Calculated properties

WRu3 (space group Pm-3m); DFT-PBE; elastic modulus C44 227.6 GPa; Poisson's ratio (Hill) 0.272; isotropic aggregate VP 6.205 km/s; transverse wave speed cT in a polycrystalline solid 3.470 km/s; Debye temperature (elastic) 472.6 K
MgSnAs2 (space group Ima2); MACE-MPA-0 (machine-learned potential); formation energy from the elements 0.1 eV atom⁻¹
CdNiSeTe (space group R3m); DFT-PBEsol; density 6.453 g cm⁻³; avg. NN distance rNN 2.429 angstrom; a-axis lattice constant 3.959 angstrom; length of lattice vector c 21.48 angstrom; Ni-site bond length averaged over the 4 nearest neighbours 2.370 angstrom
RuCoSi2 (space group P4/mmm); DFT (LDA); electronic density of states near the Fermi level (within about 0.2 eV) 0.463 states/eV per atom
Pb2ZrTiO6 (space group Fm-3m); revPBE; calculated band-gap energy 2.4 eV
rutile TiO2 (space group P42/mnm), +4.5% strain applied along the [110] axis; DFT-r2SCAN; calculated band-gap energy 2.2 eV [lab value: unstrained TiO2 (rutile, P42/mnm): band gap 3.02 eV (direct)]
Mg2PbZn3Te6 (space group P3m1); DFT-PBEsol; average volume per atom 32 Å^3/atom
HfSi3O8 (space group P2), -1.5% biaxial strain parallel to (001); DFT-PBE; average volume per atom 9 Å^3/atom
Eu2Ni3Al5 (space group Ibam); PBE+U; highest spin moment of any atom 6.690 μ_B
Pt7Si4 (space group Imm2), +0.5% biaxial strain parallel to (100); DFT-PBEsol; a-axis lattice constant 3.697 angstrom; unit cell dimension b 12.05 angstrom; length of lattice vector c 7.161 angstrom; density 15.38 g cm⁻³; avg. NN distance rNN 2.421 angstrom; minimum first-shell coordination distance d_min of Pt 2.356 angstrom
PtNi3Ge2Si2 (space group Pm), -1% biaxial strain parallel to (001); DFT-PBE; longest Si bond length in the first coordination shell 2.764 angstrom; lattice strain perpendicular to the (001) planes 1.228 %
ZnAl2SnO6 (space group P-3m1); DFT-r2SCAN (remark: doubtful: it includes the strain energy of another functional's geometry); formation energy from the elements -2.4 eV atom⁻¹